crystal & space group & system & method & remark & result \\
\hline
Bi₃TaO₇ & P-1, #2 & tantalum-site tungsten, site 1b at 0 0 0.5, in the growth that favours it most & r²SCAN with HSE06 band edges & further charges may be stable & formation energy at the VBM for charge state +1 -1.86 eV; formation energy at the VBM for charge state 0 1.01 eV \\
double perovskite La₂MgTiO₆ & - & magnesium-site manganese, in the growth that favours it most & r²SCAN with HSE06 band edges & further charges may be stable & formation energy at the VBM for charge state 0 0.07 eV \\
triclinic BiNbO₄ & - & oxygen-site chlorine, site 2i at 0.49 0.1 0.32, in the growth that favours it most & r²SCAN with HSE06 band edges & further charges may be stable & formation energy at the VBM for charge state +1 -0.88 eV \\
Ca₂ZrO₄ & Pbam, #55 & zirconium-site niobium, in the growth that favours it most & r²SCAN with HSE06 band edges & - & formation energy at the VBM for charge state +1 -3.53 eV; formation energy at the VBM for charge state 0 0.56 eV; formation energy at the VBM for charge state -1 5.54 eV \\
scheelite-type ScVO₄ & I4₁/a, #88 & oxygen-site chlorine, in the growth that favours it most & r²SCAN with HSE06 band edges & - & formation energy at the VBM for charge state +1 -0.74 eV \\
Li6Ho(BO3)3 & P21/c & Gd on Ho's site, in the growth that favours it most & r²SCAN with HSE06 band edges & - & formation energy at the VBM for charge state 0 0.10 eV \\
GeSeS & P2₁/c, #14 & native sulfur interstitial, in the growth that favours it most & r²SCAN+rVV10 with HSE06 band edges & - & formation energy at the VBM for charge state +2 0.42 eV \\
ZrCuSiAs-type LaZnAsO & - & lanthanum-site zirconium, in the growth that favours it most & r²SCAN with HSE06 band edges & further charges may be stable & formation energy at the VBM for charge state +1 -0.19 eV \\
Li7TaO6 & R3 & interstitial O, in the growth that favours it most & r²SCAN with HSE06 band edges & - & formation energy at the VBM for charge state +2 0.21 eV; formation energy at the VBM for charge state +1 1.00 eV \\
HfO₂ & Pca2₁, #29 & hafnium-site nickel, in the growth that favours it most & r²SCAN with HSE06 band edges & further charges may be stable & formation energy at the VBM for charge state +2 0.82 eV; formation energy at the VBM for charge state +1 1.75 eV; formation energy at the VBM for charge state 0 2.73 eV; formation energy at the VBM for charge state -1 4.16 eV; formation energy at the VBM for charge state -2 6.10 eV; formation energy at the VBM for charge state -3 11.22 eV \\
Mg2GeO4 & Fd-3m & interstitial Ge, in the growth that favours it most & r²SCAN with HSE06 band edges & further charges may be stable & formation energy at the VBM for charge state +3 -2.39 eV; formation energy at the VBM for charge state +2 -0.77 eV \\
anatase TiO₂ & I4₁/amd, #141 & silicon at an interstitial site, in the growth that favours it most & r²SCAN with HSE06 band edges & further charges may be stable & formation energy at the VBM for charge state +4 -13.49 eV; formation energy at the VBM for charge state +3 -9.92 eV; formation energy at the VBM for charge state +2 -6.32 eV; formation energy at the VBM for charge state +1 -2.70 eV; formation energy at the VBM for charge state 0 0.93 eV \\
K₂UO₄ & I4/mmm, #139 & uranium-site tantalum, in the growth that favours it most & r²SCAN with HSE06 band edges & - & formation energy at the VBM for charge state +1 0.09 eV; formation energy at the VBM for charge state 0 1.34 eV; formation energy at the VBM for charge state -1 2.88 eV \\
SmOF & R-3m, #166 & native samarium interstitial, in the growth that favours it most & r²SCAN with HSE06 band edges & - & formation energy at the VBM for charge state +1 -0.34 eV \\
Ba₅Pt₂O₉ & P321, #150 & native barium interstitial, in the growth that favours it most & r²SCAN with HSE06 band edges & further charges may be stable & formation energy at the VBM for charge state +2 1.60 eV; formation energy at the VBM for charge state +1 3.66 eV; formation energy at the VBM for charge state 0 5.38 eV \\
Ag2InAlO4 & P-3m1 & Al on In's site, in equilibrium with the phases into which the crystal would decompose & r²SCAN with HSE06 band edges & Its formation energy is below zero at every Fermi level, so either the crystal takes up this defect in bulk, or a competing phase that would limit it isn't listed & formation energy at the VBM for charge state 0 -0.64 eV \\
Bi2OS2 & P4/nmm & F on S's site, site 2c at 0.25 0.25 0.81, in the growth that favours it most & r²SCAN+rVV10 with HSE06 band edges & further charges may be stable & formation energy at the VBM for charge state +1 -0.56 eV; formation energy at the VBM for charge state 0 0.72 eV \\
Ca₆HfO₈ & Fm-3m, #225 & hafnium-site cobalt, in the growth that favours it most & r²SCAN with HSE06 band edges & further charges may be stable & formation energy at the VBM for charge state +2 -0.89 eV; formation energy at the VBM for charge state +1 -0.53 eV; formation energy at the VBM for charge state 0 0.79 eV; formation energy at the VBM for charge state -1 3.39 eV; formation energy at the VBM for charge state -2 7.16 eV; formation energy at the VBM for charge state -3 12.58 eV \\
CuC₂N₃ & Cmcm, #63 & copper-site magnesium, in equilibrium with the phases into which the crystal would decompose & r²SCAN+rVV10 with HSE06 band edges & - & formation energy at the VBM for charge state +1 -0.77 eV \\
Ba₃Sc₄O₉ & R-3m, #166 & barium-site potassium, site 6c at 0 0 0.42, in the growth that favours it most & r²SCAN with HSE06 band edges & - & formation energy at the VBM for charge state 0 1.28 eV \\
BaMgO₂ & Cmcm, #63 & antisite magnesium on the barium sublattice, in the growth that favours it most & r²SCAN with HSE06 band edges & - & formation energy at the VBM for charge state +1 1.55 eV \\
MgAl2TiO6 & R3 & Al on Ti's site, in the growth that favours it most & r²SCAN with HSE06 band edges & - & formation energy at the VBM for charge state 0 1.59 eV \\
AgCdInS₃ & Cm, #8 & indium-site manganese, in the growth that favours it most & r²SCAN+rVV10 with HSE06 band edges & - & formation energy at the VBM for charge state 0 0.68 eV; formation energy at the VBM for charge state -1 1.07 eV \\
Al₄TiO₈ & C2/m, #12 & antisite titanium on the aluminum sublattice, site 4i at 0.24 0 0.63, in the growth that favours it most & r²SCAN with HSE06 band edges & further charges may be stable; Its formation energy is below zero at every Fermi level, so either the crystal takes up this defect in bulk, or a competing phase that would limit it isn't listed & formation energy at the VBM for charge state 0 -0.39 eV \\